Computed values

clean (100)-oriented TiN surface, phenol adsorbed, supercell area 1.16 nm², p_gas = 10 Pa / transition-state theory on r2SCAN+rVV10 (remark: not checked against measurements) / log10 θeq of the intact molecule at 250 °C, neglecting reactions -2.9
amorphous Si3N4 with 4.3 NH2 and 4.3 NH per nm², WOCl4 adsorbed, 1.16 nm² cell, gas at 10 Pa / transition-state theory on HSE06-D3(BJ)//r2SCAN+rVV10 (remark: not checked against measurements; includes a surface proton's move; one patch of a glass that a learned potential made; the slab has a lower form) / log10 θeq of the intact molecule at 250 °C, neglecting reactions 0.0
Mo (110), bare, bis(diethylamino)silane adsorbed on a full inhibitor layer of butanethiol (bound by BuSH → C4H9S* + ½ H2; 5.9 per nm²), supercell area 1.54 nm², p_gas = 10 Pa / transition-state theory on optB88-vdW//r2SCAN+rVV10 (remark: not checked against measurements; with estimated vibrations) / log10 θeq of the intact molecule at 250 °C, neglecting reactions -8.9
OH-terminated amorphous Al2O3 (7.2 OH nm⁻²), Mo(CO)6 adsorbed on a full inhibitor layer of ethanethiol (bound by EtSH + OH* → C2H5S* + H2O; 4.5 per nm²), supercell area 1.11 nm², p_gas = 10 Pa / transition-state theory on rev-vdW-DF2//r2SCAN+rVV10 (remark: not checked against measurements; one patch of a glass that a learned potential made; the slab has a lower form; with estimated vibrations) / log10 θeq of the intact molecule at 250 °C, neglecting reactions -9.8